Computed values

Al2SiO5 on GaN(0001), Ga atom (bonded to 4 N at 1.86 to 1.98 Å; 1.9 Å from the defect's centre; 1.7 Å into the GaN from the interface at the N face (000-1) of GaN) at an N dangling bond (backed by three Ga) (charge -1; 1.1 Å into the GaN from the interface at the N face (000-1) of GaN) in a stack by PBEsol ΔSCF on HSE06 geometries (remark: atoms' shifts narrowly missed their lab check; one small model of the interface) => Ga 2p core-level shift relative to the mean binding energy inside defect-free GaN -0.72 eV, Ga 2p initial-state shift with respect to the average binding energy in the interior of the GaN without the defect -0.78 eV, screening contribution to the Ga 2p core-level shift, referenced to the average inside the GaN without the defect 0.06 eV
amorphous 3:1:1 indium-gallium-zinc oxide, Ga atom (with a share of the trapped electrons; neighbours O at 1.86, 1.90 and 1.91 Å; nearest metal In at 2.70 Å; 1.71 Å from the defect) at an O vacancy with one H 2.9 Å away (charge -1; as H on metal; the missing O was bonded to 2 In, 1 Ga and 1 Zn; the metals nearest to the vacant site are In at 1.4 Å, Ga at 1.7 Å, In at 2.5 Å, Zn at 2.5 Å and In at 3.6 Å) by LAK ΔSCF on r2SCAN geometries (remark: not checked against measurements; a learned potential made the glass; metals trap two of the electrons, and in HSE06 such forms are almost never as stable as charge +1; without the cell's charged background, about 0.2 eV higher per unit of positive charge) => ΔEB(Ga 2p) with respect to the pristine-film Ga average -0.59 eV
Al2O3/Al0.25Ga0.75N(0001) interface, Ga atom (bonded to 3 N at 1.87 to 1.89 Å and 1 H at 1.91 Å; bonded to the added H; 3.5 Å into the Al0.25Ga0.75N from the interface at the N face (000-1) of Al0.25Ga0.75N) at interstitial H (charge +1; 5.4 Å into the Al0.25Ga0.75N from the interface at the N face (000-1) of Al0.25Ga0.75N) in a stack by HSE06 ΔSCF (remark: atoms' shifts narrowly missed their lab check; one small model of the interface; the glass has partly ordered) => Ga 2p core-level shift relative to the mean binding energy inside defect-free Al0.25Ga0.75N 1.41 eV
amorphous In-Ga mixed oxide with a molar In-to-Ga ratio of 1:2, Ga atom (with a share of the trapped electrons; neighbours O at 1.92, 1.94, 2.04 and 2.21 Å; nearest metal Ga at 2.64 Å; 1.66 Å from the defect) at an O vacancy (charge 0; the missing O was bonded to 1 In and 3 Ga; nearest metals Ga at 1.6 Å, Ga at 1.7 Å, Ga at 2.3 Å, In at 2.7 Å and Ga at 3.2 Å) by LAK ΔSCF on r2SCAN geometries (remark: not checked against measurements; a learned potential made the glass) => ΔEB(Ga 2p) with respect to the pristine-film Ga average -0.34 eV
amorphous Ga2O3, Ga atom (with a share of the trapped electrons; neighbours O at 1.89, 1.90 and 1.93 Å; nearest metal Ga at 2.52 Å; 4.05 Å from the defect) at an O vacancy holding one H (charge -1; as H on metal; the missing O was bonded to 3 Ga; nearest metals Ga at 2.0 Å, Ga at 2.0 Å, Ga at 2.6 Å, Ga at 2.7 Å and Ga at 3.0 Å) by LAK ΔSCF on r2SCAN geometries (remark: not checked against measurements; a learned potential made the glass; metals trap two of the electrons; without the cell's charged background, about 0.2 eV higher per unit of positive charge) => ΔEB(Ga 2p) with respect to the pristine-film Ga average -0.74 eV
amorphous 1:4:1 indium-gallium-zinc oxide, Ga atom (with a share of the trapped electrons; neighbours O at 1.85, 1.91 and 2.02 Å; nearest metal In at 2.67 Å; 1.52 Å from the defect) at an O vacancy (charge 0; the missing O was bonded to 1 In, 1 Ga and 1 Zn; nearest metals Ga at 1.5 Å, In at 1.6 Å, Zn at 2.2 Å, Ga at 3.3 Å and Ga at 3.6 Å) by HSE06 ΔSCF on r2SCAN geometries (remark: not checked against measurements; a learned potential made the glass) => ΔEB(Ga 2p) with respect to the pristine-film Ga average 0.09 eV
amorphous In-Ga mixed oxide with a molar In-to-Ga ratio of 3:1, Ga atom (with a share of the trapped electrons; neighbours O at 1.84, 1.85 and 2.01 Å; nearest metal In at 2.68 Å; 1.64 Å from the defect) at an O vacancy (charge 0; the missing O was bonded to 2 In and 1 Ga; nearest metals In at 1.6 Å, Ga at 1.6 Å, In at 2.3 Å, In at 3.2 Å and Ga at 3.5 Å) by LAK ΔSCF on r2SCAN geometries (remark: not checked against measurements; a learned potential made the glass) => ΔEB(Ga 2p) with respect to the pristine-film Ga average -0.36 eV
GaAs, vacancy–Sn complex (v(As)–Sn(Ga)), charge +2, atom: Ga with 3 As at 2.40 Å, 2.9 Å from the defect by PBEsol ΔSCF on r2SCAN geometries (remark: such values missed their lab check, which had only other elements; one k-point can split like atoms by about 0.3 eV; less sure, as charge may have moved towards the hole) => Ga 2p core-level shift relative to the perfect crystal 0.81 eV
amorphous Ga-Zn mixed oxide with a molar Ga-to-Zn ratio of 5:1, Ga atom (with a share of the trapped electrons; neighbours O at 1.84, 1.91 and 1.97 Å; nearest metal Ga at 2.48 Å; 2.69 Å from the defect) at interstitial H (charge -1; as a hydroxyl; nearest metals Ga at 2.4 Å, Ga at 2.5 Å, Ga at 2.5 Å, Ga at 2.7 Å and Ga at 2.9 Å) by LAK ΔSCF on r2SCAN geometries (remark: not checked against measurements; a learned potential made the glass; metals trap two of the electrons; includes a lasting rearrangement of the glass; without the cell's charged background, about 0.2 eV higher per unit of positive charge) => ΔEB(Ga 2p) with respect to the pristine-film Ga average -0.29 eV
amorphous 2:1:1 indium-gallium-zinc oxide, Ga atom (with a share of the trapped electrons; neighbours O at 1.86, 1.88 and 2.03 Å; nearest metal Ga at 2.48 Å; 1.64 Å from the defect) at an O vacancy holding one H (charge -1; as H on metal; the missing O was bonded to 1 In, 2 Ga and 1 Zn; nearest metals Ga at 1.6 Å, Ga at 1.6 Å, Zn at 2.1 Å, In at 2.1 Å and In at 3.7 Å) by LAK ΔSCF on r2SCAN geometries (remark: not checked against measurements; a learned potential made the glass; it may ionize in a larger cell; metals trap two of the electrons, and in HSE06 such forms are almost never as stable as charge +1; without the cell's charged background, about 0.2 eV higher per unit of positive charge) => ΔEB(Ga 2p) with respect to the pristine-film Ga average -0.33 eV
a-SiO2/a-InGaZnO4 stack, Ga atom (bonded to 4 O at 1.81 to 2.00 Å; 2.6 Å from the defect's centre; 4.6 Å into the amorphous InGaZnO4 from the interface) at a Ga vacancy with added 2 H (charge +1; 2.1 Å into the amorphous InGaZnO4 from the interface) in a stack by HSE06 ΔSCF (remark: atoms' shifts narrowly missed their lab check; one small model of the interface; includes a wider rearrangement of the stack; an unsure alignment; atoms move off their sites) => ΔEB(Ga 2p) relative to the same atom in the defect-free system 0.99 eV
amorphous In-Ga oxide (In:Ga = 2:1), Ga atom (neighbours O at 1.86, 1.86 and 1.88 Å; H at 1.56 Å; nearest metal Ga at 3.04 Å; 1.56 Å from the defect) at an O vacancy with one H 2.8 Å away (charge -1; as H on metal; the missing O was bonded to 2 In and 2 Ga; the metals nearest to the vacant site are In at 1.8 Å, Ga at 1.9 Å, In at 2.2 Å, Ga at 2.5 Å and Ga at 3.6 Å) by LAK ΔSCF on r2SCAN geometries (remark: not checked against measurements; a learned potential made the glass; metals trap two of the electrons, and in HSE06 such forms are almost never as stable as charge +1; includes a lasting rearrangement of the glass; without the cell's charged background, about 0.2 eV higher per unit of positive charge) => ΔEB(Ga 2p) with respect to the pristine-film Ga average -0.41 eV